Simulation summary

| Compound | Space group | System | Method | Result |
|---|---|---|---|---|
| orthorhombic Al$_{3}$NPAs | Imm2, no. 44 | -0.5% uniaxial strain along [010] | DFT (r2SCAN) | distance from N to its farthest first-shell neighbor 2.026 Å; average lateral strain 0.151 % |
| trigonal Ga$_{2}$Al$_{3}$ScN$_{6}$ | P3m1, no. 156 | - | MACE-MPA-0+D3(BJ) (machine-learned potential) | elastic modulus C$_{44}$ 49.79 GPa; Poisson's ratio (Voigt–Reuss–Hill average) 0.308; polycrystalline longitudinal sound velocity 8.018 km/s; aggregate shear-wave velocity V$_{S}$ 4.225 km/s; Debye temperature (elastic) 625.5 K |